Simulation summary

Ca2InSbO6 (C2/m) was studied in r2SCAN+D3(BJ)-ATM, where its mean electron effective mass equals 0.38 electron masses.

Within DFT (r2SCAN), KLiO2 (P63/mmc) is found to have a mean electron effective mass of 0.55 electron masses.

SnZrC2 (P3m1) was studied in DFT (r2SCAN) (remark: doubtful), where its mean electron effective mass equals 0.50 electron masses.

Within DFT (LDA), Al2GeSe (I-42d) is found to have a mean electron effective mass of 0.32 electron masses.

Within vdW-DF-cx, Al4AsSb3 (P3m1) is found to have a mean electron effective mass of 0.11 electron masses.

Within DFT (r2SCAN), IrLiRb2I5Br (Cm) is found to have a mean electron effective mass of 0.90 electron masses.

Ba2SH2 (P-3m1) was studied in AM05, where its mean electron effective mass equals 0.69 electron masses.

Within DFT (r2SCAN), Rb2Cs2HFBr2 (P2/m) is found to have a mean electron effective mass of 1.05 electron masses.

Within DFT-PBEsol, GaAl3As2Sb2 (C2) is found to have a mean electron effective mass of 0.16 electron masses.

NbYMg2O6 (R3) was studied in DFT (r2SCAN) (remark: doubtful), where its mean electron effective mass equals 2.14 electron masses.

Cd3ZnTe4 (P3m1) was studied in DFT (r2SCAN), where its mean electron effective mass equals 0.10 electron masses.

Within DFT (r2SCAN), Na8Se3S (Pm-3m) is found to have a mean electron effective mass of 0.28 electron masses.

CaAg2S2 (P-3m1) was studied in TASK, where its mean electron effective mass equals 0.26 electron masses.

V2BaAs2O11 (R-3m) was studied in DFT-PBEsol, where its mean electron effective mass equals 0.70 electron masses.

Within DFT-PBEsol, AlGa2InO6 (R-3) is found to have a mean electron effective mass of 0.26 electron masses.

ScRbC2S5O (P1) was studied in DFT-PBEsol (remark: doubtful), where its mean electron effective mass equals 1.28 electron masses.

Cd2Mg2S3Se (P3m1) was studied in HLE17, where its mean electron effective mass equals 0.25 electron masses.

YGe2TaO8 (I-4m2) was studied in DFT-PBEsol (remark: doubtful), where its mean electron effective mass equals 1.53 electron masses.

Within DFT (r2SCAN), Ba3NF3 (P2_1/m) is found to have a mean electron effective mass of 0.70 electron masses.

Within DFT-PBEsol, RbSrBiBr6 (P312) is found to have a mean electron effective mass of 0.98 electron masses.

Within DFT (r2SCAN), barium hexafluoropalladate(IV) (Fm-3m) (remark: doubtful) is found to have a mean electron effective mass of 1.33 electron masses.

Na3KCsH5 (Cm) was studied in DFT (LDA), where its mean electron effective mass equals 0.60 electron masses.

Ca3GeS4 (Pmm2) was studied in TASK, where its mean electron effective mass equals 0.50 electron masses.

Ag2SnSe2Te (Cmc21) was studied in DFT (r2SCAN) (remark: doubtful: the gap is so narrow that the bands may be inverted), where its mean electron effective mass equals 0.05 electron masses.